DFT results

Task: estimate the DD-RSH-CAM result for a substitutional Se impurity at the O site in alpha-tellurium(IV) oxide.
Answer: dNN(Se–O) at q = +4 1.69 angstrom, Δr(Se) from the lattice site, q = +4 1.08 angstrom, dNN(Se–O) at q = +2 1.80 angstrom, Δr(Se) from the lattice site, q = +2 0.77 angstrom, dNN(Se–Te) at q = 0 2.44 angstrom and Δr(Se) from the lattice site, q = 0 0.50 angstrom